1. orthorhombic Ca<sub>5</sub>ScIn<sub>6</sub> in Immm: r2SCAN heat of formation -0.56 eV per atom
2. tetragonal K<sub>5</sub>CoO<sub>2</sub>Te in P4/mmm: r2SCAN+rVV10 heat of formation -1.26 eV per atom
3. monoclinic LiCuPuS<sub>3</sub> in P2<sub>1</sub>/m: r2SCAN heat of formation -1.35 eV per atom
4. Ba2ThPuS6 in P21/c: r2SCAN+rVV10 heat of formation -2.24 eV per atom
5. tetragonal EuRuGe in P4/nmm: r2SCAN heat of formation -0.62 eV per atom
6. orthorhombic V<sub>4</sub>Mn<sub>3</sub>Ru in Pmmm: r2SCAN heat of formation -0.25 eV per atom
7. monoclinic Li<sub>2</sub>UGeSe<sub>4</sub> in P2/m: r2SCAN heat of formation -1.17 eV per atom
8. tetragonal ZrS<sub>2</sub> in I4/m: r2SCAN+rVV10 heat of formation -1.73 eV per atom; vs measured: ZrS2 (hexagonal, P-3m1): formation enthalpy -577.4 kJ/mol (298 K)
9. Sr2YReO6 in P21/c: r2SCAN heat of formation -2.90 eV per atom
10. triclinic Zn<sub>4</sub>Al<sub>3</sub> in P-1: r2SCAN heat of formation 0.04 eV per atom
11. tetragonal LaNiIrSnP in P4/nmm: r2SCAN heat of formation -0.84 eV per atom
12. cubic HfNi<sub>4</sub>Pt in F-43m: r2SCAN heat of formation -0.52 eV per atom
13. K2CdCrCl6 in P21/c: r2SCAN+U+rVV10 heat of formation -1.72 eV per atom
14. tetragonal VZnSn<sub>4</sub> in P4/mcc: r2SCAN heat of formation 0.10 eV per atom
15. triclinic AgSF in P-1: r2SCAN heat of formation -0.74 eV per atom
16. cubic Ni<sub>5</sub>PdSe<sub>8</sub> in F-43m: r2SCAN heat of formation -0.35 eV per atom
17. cubic YMgAgAl in F-43m: r2SCAN heat of formation -0.31 eV per atom
18. monoclinic C<sub>13</sub>H<sub>17</sub>NO in P2<sub>1</sub>: r2SCAN+rVV10 heat of formation -0.17 eV per atom
19. tetragonal UOs<sub>2</sub>Si<sub>2</sub> in I4/mmm: r2SCAN heat of formation -0.68 eV per atom
20. Ag2OsBr6 in R-3: r2SCAN+rVV10 heat of formation -0.31 eV per atom
21. hexagonal TiPdAl in P6<sub>3</sub>/mmc: r2SCAN heat of formation -0.69 eV per atom
22. trigonal Cs<sub>3</sub>Ag<sub>2</sub>NpBr<sub>9</sub> in P-3m1: r2SCAN+U heat of formation -1.53 eV per atom
23. hexagonal Ti<sub>4</sub>AuSiC<sub>2</sub> in P-6m2: r2SCAN heat of formation -0.80 eV per atom
24. C2H5KN3O4PS in P-1: r2SCAN+rVV10 heat of formation -0.97 eV per atom